Computed values

[transition-state theory on rev-vdW-DF2 with r2SCAN+rVV10's prefactor] single Co adatom on monolayer h-BN under 3% of biaxial tension (remark: the same calculation in r2SCAN+rVV10 missed its lab check on barriers; a closer site of lower spin may have been missed): Γ_hop per path in the easiest direction at 25 °C = 1.9e+10 s⁻¹, Γ_hop per path in the easiest direction at 100 °C = 5.5e+10 s⁻¹
[transition-state theory on HSE06//r2SCAN+rVV10 with r2SCAN+rVV10's prefactor] single Bi adatom on 1L-MoSe₂ (remark: the same calculation in r2SCAN+rVV10 missed its lab check on barriers; only a scale, as the barrier is under 3 kT): Γ_hop per path in the easiest direction at 25 °C = 3.6e+11 s⁻¹, Γ_hop per path in the easiest direction at 100 °C = 3.8e+11 s⁻¹, Γ_hop per path in the easiest direction at 250 °C = 4.1e+11 s⁻¹, Γ_hop per path in the easiest direction at 400 °C = 4.2e+11 s⁻¹
[transition-state theory on rev-vdW-DF2 with r2SCAN+rVV10's prefactor] single Ge adatom on clean GaAs(110) (remark: the same calculation in r2SCAN+rVV10 missed its lab check on barriers): Γ_hop per path in the easiest direction at 25 °C = 150000 s⁻¹, Γ_hop per path in the easiest direction at 100 °C = 3.9e+06 s⁻¹, Γ_hop per path in the easiest direction at 250 °C = 1.7e+08 s⁻¹, Γ_hop per path in the easiest direction at 400 °C = 1.3e+09 s⁻¹
[transition-state theory on RPBE with r2SCAN+rVV10's prefactor] a single W adatom on Mo(110) under 1.5% of biaxial tension (remark: not checked against measurements): Γ_hop per path in the easiest direction at 25 °C = 3.7 s⁻¹, Γ_hop per path in the easiest direction at 100 °C = 800 s⁻¹, Γ_hop per path in the easiest direction at 250 °C = 360000 s⁻¹, Γ_hop per path in the easiest direction at 400 °C = 1.1e+07 s⁻¹
[transition-state theory on HSE06//r2SCAN+rVV10] a single Os adatom on monolayer 1T-ZrS2 (remark: the same calculation in r2SCAN+rVV10 missed its lab check on barriers; assumes that the spin changes freely along the path; the prefactor is assumed, and may be tenfold off): Γ_hop per path in the easiest direction at 25 °C = 0.0013 s⁻¹, Γ_hop per path in the easiest direction at 100 °C = 2.3 s⁻¹, Γ_hop per path in the easiest direction at 250 °C = 13000 s⁻¹, Γ_hop per path in the easiest direction at 400 °C = 1.6e+06 s⁻¹
[transition-state theory on PBEsol] isolated W adatom on Ru(0001) covered with 0.25 ML of N (remark: not checked against measurements; the added element's arrangement is assumed): Γ_hop per path in the easiest direction at 25 °C = 0.10 s⁻¹, Γ_hop per path in the easiest direction at 100 °C = 51 s⁻¹, Γ_hop per path in the easiest direction at 250 °C = 62000 s⁻¹, Γ_hop per path in the easiest direction at 400 °C = 3.1e+06 s⁻¹
[transition-state theory on RPBE with r2SCAN+rVV10's prefactor] isolated Cu adatom on Pt(111) covered with 0.25 ML of C (remark: not checked against measurements; the added element's arrangement is assumed): Γ_hop per path in the easiest direction at 25 °C = 2.3e+06 s⁻¹, Γ_hop per path in the easiest direction at 100 °C = 4.1e+07 s⁻¹, Γ_hop per path in the easiest direction at 250 °C = 1.1e+09 s⁻¹, Γ_hop per path in the easiest direction at 400 °C = 6.6e+09 s⁻¹
[transition-state theory on r2SCAN+rVV10] single Bi atom adsorbed on clean WC(0001) with W as the outermost layer (remark: this method missed its lab check on barriers): Γ_hop per path in the easiest direction at 25 °C = 79000 s⁻¹, Γ_hop per path in the easiest direction at 100 °C = 2.2e+06 s⁻¹, Γ_hop per path in the easiest direction at 250 °C = 9.7e+07 s⁻¹, Γ_hop per path in the easiest direction at 400 °C = 8e+08 s⁻¹
[transition-state theory on RPBE with r2SCAN+rVV10's prefactor] Ru/Ag(111) (single adatom, 3% biaxial tensile strain) (remark: not checked against measurements; only a scale, as the barrier is under 3 kT): Γ_hop per path in the easiest direction at 25 °C = 7.8e+11 s⁻¹, Γ_hop per path in the easiest direction at 100 °C = 9.1e+11 s⁻¹, Γ_hop per path in the easiest direction at 250 °C = 1.1e+12 s⁻¹, Γ_hop per path in the easiest direction at 400 °C = 1.2e+12 s⁻¹
[transition-state theory on HSE06//r2SCAN+rVV10 with r2SCAN+rVV10's prefactor] a single Ta adatom on bare α-Al2O3(0001) (remark: the same calculation in r2SCAN+rVV10 missed its lab check on barriers; assumes that the spin changes freely along the path): Γ_hop per path in the easiest direction at 25 °C = 4e-10 s⁻¹, Γ_hop per path in the easiest direction at 100 °C = 1.1e-05 s⁻¹, Γ_hop per path in the easiest direction at 250 °C = 1.3 s⁻¹, Γ_hop per path in the easiest direction at 400 °C = 860 s⁻¹
[transition-state theory on PBEsol with r2SCAN+rVV10's prefactor] single silver atom on the (0001) face of osmium (remark: the same calculation in r2SCAN+rVV10 missed its lab check on barriers; only a scale, as the barrier is under 3 kT): Γ_hop per path in the easiest direction at 100 °C = 6.6e+10 s⁻¹, Γ_hop per path in the easiest direction at 250 °C = 1.5e+11 s⁻¹, Γ_hop per path in the easiest direction at 400 °C = 2.4e+11 s⁻¹
[transition-state theory on rev-vdW-DF2] single Na atom adsorbed on the pristine β-Mo₂N(001) surface (remark: the same calculation in r2SCAN+rVV10 missed its lab check on barriers): Γ_hop per path in the easiest direction at 25 °C = 1.5e+10 s⁻¹, Γ_hop per path in the easiest direction at 100 °C = 4e+10 s⁻¹